First-principles data

HSE06 gives a gold–antimony defect pair (Au(Si)–Sb(Si)) in Si (charge -1, spin 1/2, about Cs symmetry, nucleus: Au with 3 Si at 2.35 to 2.37 Å and 1 Sb at 2.64 Å, part of the defect and with the most spin) a site spin magnetisation (Voronoi-cell integration) of 0.196 electrons, an atomic s spin population ρs (PAW sphere) of -0.003 electrons, a p contribution to the site's PAW-sphere spin magnetisation of 0.088 electrons and a d-orbital spin population in the atom's PAW sphere of 0.046 electrons.

PBE0-D3(BJ)/SMD//B3LYP-D4 predicts that the HF-mediated splitting of the Ge–O bond in the GeF3-OSi(OH)3 cluster model of germanium silicate in aqueous media (with 3 extra explicit water molecules and 1 M etchant, via an associative route) (remark: this method missed its lab check; no saddle was found, so a constrained structure stands in for it) has a ΔG‡(TS1) vs. separated reactants (Ge–O formation, 25 °C) of 17.1 kJ mol⁻¹.